formula	space group	method	result
CuSr5F12	No. 38	DFT-r2SCAN	calculated minimum vertical gap between the valence and conduction bands 1.25 eV
Cr2La2As2O3	No. 139	DFT-r2SCAN	calculated minimum vertical gap between the valence and conduction bands 0.23 eV
NaMnB2O5	C2/c	DFT-r2SCAN	calculated minimum vertical gap between the valence and conduction bands 2.04 eV
ZnRb2SiS4	No. 5	DFT-HSE06	calculated minimum vertical gap between the valence and conduction bands 4.51 eV
FeCa4O5	No. 166	r2SCAN+rVV10	calculated minimum vertical gap between the valence and conduction bands 1.00 eV
H3B7O9	No. 146	DFT-PBE	calculated minimum vertical gap between the valence and conduction bands 6.08 eV
Al2Zn3Te6	No. 8	HSEsol	calculated minimum vertical gap between the valence and conduction bands 2.42 eV; density ρ 5.21 g/cm^3
Ca3CN2Te2	No. 12	DFT-HSE06	calculated minimum vertical gap between the valence and conduction bands 2.26 eV